Calculated properties

According to r²SCAN, LiLa2TaO6 [P2_1/c, #14] has a formation energy of -3.4 eV per atom.
At the r²SCAN level, Ti2GaSi3 [Amm2, #38] shows a bulk modulus of 134 GPa.
At the r2SCAN+rVV10 level, hexagonal GeSb4Te7 [P-3m1] shows a shear modulus of 22.7 GPa and a Young's modulus of 55.6 GPa.
According to HSE06, Ag2MgGeO4 [I-4] has a calculated least direct gap of 2.19 eV.
According to revTPSS, Sc2TiPt3 [Immm, #71] has a volume of 17 Å³ per atom.
According to r²SCAN, Sc3MgIr2 [P-3m1] has a formation energy of -0.8 eV per atom.
At the r2SCAN+rVV10 level, VIr8 [I4/mmm] shows a density of 21.02 g/cm³, an energy above competing phases of 21 meV/atom, a cohesive energy of 7.45 eV/atom and a states at Fermi level of 0.78 per eV per atom.
According to r²SCAN, Cu3Cr4Te8 [Imm2, #44] has a width of the hyperbolic range of photon energy of 0.00 eV, a chroma C* of 3, a lightness L* of 69, a redness a* of -1, a yellowness b* of 3 and a least plasma energy over polarisations of 2.11 eV.
According to r²SCAN, Mg2ZnSeS2 [Cmc21] has an electronic permittivity by r2SCAN of 4.45.
At the r²SCAN level, Cd4ZnO5 [R3m, #160] shows a net magnetic moment of 0.0 μB per atom.
According to r2SCAN+rVV10, a GaAs(331) slab (remark: may be polar) has a surface energy of 1.1 J/m². As measured, GaAs (F-43m) has a surface energy of 0.87 J/m² ((110) face, fracture energy, fracture experiments).
According to r²SCAN, Zn2SnSiP4 [I-4, #82] has a formation energy of -0.3 eV per atom.
At the vdW-DF3-opt2 level, Bi2SnSe4 [R-3m, #166] shows a density of 7.14 g/cm³ and an energy above competing phases of -1 meV/atom.
At the r²SCAN level, Ni3Cd2In [P6/mmm, #191] shows a resistivity at 300 K of a square wire 8 nm wide in r2SCAN, with any correction for spin-orbit coupling of 19.9 μΩ cm, a Drude lifetime of the electrons at 300 K in r2SCAN, with any correction for spin-orbit coupling of 22.4 fs, a phonon-limited resistivity at 77 K by Ziman's formula in r2SCAN, with any correction for spin-orbit coupling of 2.21 μΩ cm, a plasma energy in r2SCAN, with any correction for spin-orbit coupling of 4.23 eV, a rise of the phonon-limited resistivity with temperature at 300 K in r2SCAN, with any correction for spin-orbit coupling of 0.354 % per K and a ratio of the highest to the lowest resistivity by direction of 2.45.
At the r²SCAN level, a Ru2B3(11-28) slab [P6_3/mmc, #194] shows a work function of 4.5 eV.
According to r2SCAN with the coupling to phonons, ZrMo7 [P4/mmm, #123] has a Sommerfeld coefficient γ in r2SCAN of 14.78 mJ/(mol K²).